DFT results

compound; symmetry; theory; result
Ti2V3Ru; No. 194; r²SCAN; "optical absorption per unit volume of a small spherical particle in water between 400 and 700 nm 11 μm²/μm³; optical absorption per unit volume of a small spherical particle in water between 700 and 1350 nm 2.7 μm²/μm³"
Ti2Rh3Al; No. 164; r²SCAN; "Ti 3d PDOS at EF (states/eV/Ti atom) 1.06; Rh 4d PDOS at EF (states/eV/Rh atom) 0.66; Al 3p PDOS at EF (states/eV/Al atom) 0.26"
Sr3FeRhO6; No. 167; r2SCAN+U; "energy above the convex hull 0.0 meV per atom; crystal density 5.88 g/cm3"
Sc5HfRu6; No. 71; r²SCAN; "interband contribution to ε2 at 0.5 eV 28; interband contribution to ε2 at 0.75 eV 12; interband contribution to ε2 at 1 eV 4.4; interband contribution to ε2 at 1.25 eV 2.7; interband contribution to ε2 at 1.5 eV 5.4; interband contribution to ε2 at 2 eV 9.5"
GdCoB4; No. 55; r²SCAN; "5d orbital population per Gd atom (occupied states) 2.1; normalized first moment of the occupied Gd 5d projected density of states about EF -4.31 eV; 4f orbital population per Gd atom (occupied states) 7.1; normalized first moment of the occupied Gd 4f projected density of states about EF -4.29 eV; 3d orbital population per Co atom (occupied states) 7.7; normalized first moment of the occupied Co 3d projected density of states about EF -2.44 eV"
ZnCo3F8; C222; r2SCAN+U; bulk modulus K 59 GPa
MgZn4In; F-43m; r²SCAN; "elastic stiffness C11 73.5 GPa; elastic stiffness C12 66.2 GPa; elastic stiffness C44 7.4 GPa"
Cs2PbAs2S6; No. 164; r2SCAN+rVV10; "5p orbital population per Cs atom (occupied states) 6.0; normalized first moment of the occupied Cs 5p projected density of states about EF -7.67 eV; 6s orbital population per Pb atom (occupied states) 1.5; normalized first moment of the occupied Pb 6s projected density of states about EF -8.32 eV; 6p orbital population per Pb atom (occupied states) 1.8; 4s orbital population per As atom (occupied states) 1.7"
MgPtSn2; No. 63; r²SCAN; "reflectivity (450 nm) 62 %; reflectivity (550 nm) 60 %; reflectivity (633 nm) 61 %; reflectivity (650 nm) 61 %"
C5H2AgN5; No. 33; r²SCAN; r2SCAN band gap before spin-orbit correction 2.39 eV
LiIn2PuI6; No. 146; r2SCAN+U; μ_Pu 4.93 μ_B
Sr2CoSbO6; No. 12; HSE; "calculated smallest direct gap 2.80 eV; calculated electronic band gap Eg with SOC included 2.79 eV"